{"compound": "Pca2₁ ZrO2 with Al on 6.25% and W on 3.12% of the cation sites", "system": "stress-free, one quasi-random Zr29Al2WO64 cell, single domain, axis 1 the long one and 3 along the polarization as counted from fluorite", "method": "r2SCAN+rVV10", "remark": "not checked against measurements", "piezoelectric tensor element e33 [C/m2]": -2.29, "piezoelectric tensor element e31 [C/m2]": -2.55, "piezoelectric tensor element e32 [C/m2]": -2.43, "piezoelectric tensor element e15 [C/m2]": -0.38, "piezoelectric tensor element e24 [C/m2]": 0.94}
{"compound": "WO3", "space_group": "P21/c", "system": "C incorporated on the O sublattice (C_O), on the 4e site with 2 W neighbours at a mean 1.97 Å", "method": "r2SCAN with HSE06 band edges", "remark": "not converged with the cell's size; a lower state may be missing; an unsure finite-size correction; the host's gap is unsure; the carriers probably lie mostly on the host's atoms", "charge-state transition level (6+/5+) referenced to the VBM [eV]": 2.52, "charge-state transition level (6+/5+) under the CBM [eV]": 0.58}
{"compound": "bare Cu(111) versus methylated amorphous SiO2 (a model of SiOCH), with 2.8 Si-CH3 and 1.4 OH per nm²", "system": "initial uptake of bis(ethylcyclopentadienyl)ruthenium after the inhibitor 1-hexyne (100 Pa; a full layer wherever it stays), precursor at 10 Pa", "method": "transition-state theory on rev-vdW-DF2//r2SCAN+rVV10 (no better than guessing on published processes)", "remark": "this method missed its lab check on sticking probabilities; first steps on ideal surfaces, not a film's selectivity; one patch of a glass that a learned potential made; the slab may have a lower form; this approach missed its lab check on selectivity; uptake on Cu(111) is rough; uptake on SiOCH may be too high", "log10 of the uptake rate ratio of Cu(111) to SiOCH at 250 °C": -25.4, "log10 of the uptake rate ratio of Cu(111) to SiOCH at 350 °C": -21.9}
{"compound": "the gas-phase reaction Sb(SH)3 → Sb(SH)2 + SH", "method": "a collision-limit estimate on PBE0-D3(BJ)", "remark": "not checked against measurements", "maximum possible log10 k∞ at 200 °C, k∞ in s⁻¹": -10.1, "maximum possible log10 k∞ at 300 °C, k∞ in s⁻¹": -5.3, "maximum possible log10 k∞ at 400 °C, k∞ in s⁻¹": -1.9}
{"compound": "additional Cl atom in a-Ta2N", "system": "in one cell, at the highest saddle of the easiest endless path, with nearby atoms Ta 2.33, Ta 2.45, Ta 2.54, N 2.55, N 2.59, Ta 2.77, Ta 2.79 Å away, without zero-point energy", "method": "DFT-r2SCAN", "remark": "not checked against measurements; a saddle's energy may be too low, if the glass itself settled; an unconverged hop may be higher; for H in metallic glasses such barriers are mostly above the measured ones; a learned potential made the glass", "per-atom activation energy of the permeation coefficient with Cl2 gas as the reference state [eV]": 2.43}
{"compound": "NHNH* dissociation to NHN* + H* at the (110) surface of tungsten", "method": "rev-vdW-DF2", "remark": "this method missed its lab check", "reaction barrier measured from the adsorbed reactant [eV]": 1.17, "E_TS relative to the gas-phase reactant [eV]": -2.70}
{"compound": "a-HfO2 slab with 6.7 surface OH per nm²", "system": "reaction HfCl4 → HfCl3* + Cl* at a full inhibitor layer of hexanethiol (bound by HexSH + OH* → C6H13S* + H2O; 4.2 per nm²), less one molecule per cell,, 1.19 nm² cell", "method": "optB88-vdW//r2SCAN+rVV10", "remark": "not checked against measurements; an unconfirmed saddle; one patch of a glass that a learned potential made", "apparent barrier (transition state vs. separated reactants) [eV]": -0.93, "surface reaction barrier starting from the adsorbed state [eV]": 0.89, "ΔE_TS = E_TS(with inhibitor) − E_TS(without inhibitor), best site on each surface [eV]": 1.08}
{"compound": "4H-SiC", "system": "Cl-vacancy pair (Cl_C–V_C), on the hexagonal site of C and the hexagonal site of C, net spin 1 μB at charge +2 and 0 μB at charge +1, in a metastable form at charge +2", "method": "DD-r2SCAN", "mass-weighted lattice relaxation ΔQ between the +2 and +1 charge states [amu^½ Å]": 1.50, "largest atomic displacement between the +2 and +1 charge states [Å]": 0.24}